Calculations on a knocked-on gallium atom in GaP (F-43m, #216) (T = 0 K, 144 atoms, CN = 4 (P), initial velocity along [-1 0.15 0.55], 46° off the PKA→bonded neighbor vector, impact parameter b = 1.1 Å to P 4.4 Å ahead) with r2SCAN molecular dynamics yield a maximum displacement of the primary knock-on atom after a recoil of 20.6 eV of 5.40 angstrom, a maximum displacement of the primary knock-on atom after a recoil of 24.8 eV of 5.91 angstrom, a maximum displacement of the primary knock-on atom after a recoil of 27.1 eV of 6.65 angstrom and a maximum displacement of the primary knock-on atom after a recoil of 29.7 eV of 7.13 angstrom.